| Formula | Case | Method | Remark | Result |
|---|---|---|---|---|
| an O vacancy near the interface of orthorhombic HfO2(100) on amorphous SiO2 | 5.8 Å into the orthorhombic HfO2 from interface 1, total charge 0, reaction: among the atoms of the O vacancy + H2, a step that breaks Hf-H and forms Hf-H and Hf-H | r²SCAN | one path at one site in one model; a more direct path may be much lower; the start was held apart, and is no minimum; a doubtful saddle; no saddle lies above both ends; not checked against measurements | forward barrier height 0.00 eV |
| GaAs(100)-(2×2), ending in As dimers with one H each | etch step *Ga + *AsH + HF(g) + H2O(g) → *Ga-F + *AsH-H + H2O(g) (HF splitting its H-F bond over Ga and AsH, with H2O as the proton's relay), surface area of 1.28 nm² per cell | ωB97M-V//r2SCAN+rVV10 | not checked against measurements | co-adsorption energy of both molecules before reaction (negative if bound) -0.87 eV; ΔE_rxn (separated reactants → separated products) -0.23 eV; reaction energy from the separated reactants to the adsorbed products, before desorption -0.40 eV; energy change on desorption of the gaseous product 0.17 eV |
| initially bare Ir(100), after adsorbing 0.9 F per nm² | removal of one surface atom as Ir(g), 1.18 nm² cell | r2SCAN+rVV10 | not checked against measurements; an upper bound | lowest removal energy found among the sites, with any ligands supplied by the surface 8.24 eV |
| amorphous indium-gallium oxide (1:2 In:Ga) | O atom (bonded to 1 In and 2 Ga at 1.80 to 2.22 Å), quenched, defect-free, sample ID 8 | r²SCAN | such values missed their lab check; a learned potential made the glass | ¹⁷O quadrupole coupling C_Q (eQV_zz/h) 4.29 MHz; electric-field-gradient (EFG) asymmetry η 0.76 |